Calculated properties

CsFI2O5 (Cm, No. 8) | r²SCAN, of the electrons alone, at long wavelengths | n_max − n_min: 0.289 | index of refraction: 1.772
antimony pentafluoride (SbF5) (I4/m, No. 87) | r²SCAN | enthalpy of formation: -2.40 eV atom⁻¹